Computed values

Formula & Case & Theory & e33 (clamped-ion) [C m⁻²] & Internal-relaxation part of the piezoelectric stress coefficient e33 [C m⁻²] & Clamped-ion elastic constant C33 [GPa] \\
\hline
polar orthorhombic (Pca21) Hf0.5Zr0.5O2 with uncompensated vacancies on 1.56% of the O sites & (001) film at 0% biaxial strain, one quasi-random Hf16Zr16O63 cell, single domain, axis 1 the long one and 3 along the polarization as counted from fluorite & r²SCAN+rVV10 & 0.65 & -2.33 & 430 \\